We ran DFT-PBEsol on the (100) Rb2NiBr5 surface (space group I4mm, #107) (11.1 Å thick layer) and found that its E_surf is 0.13 J/m2.

We ran DFT-HSE06 on the (110) MgPtAs surface (space group F-43m, #216) (8.6 Å thick layer) (remark: doubtful: it includes the strain energy of another functional's geometry) and found that its E_surf is 0.89 J/m2.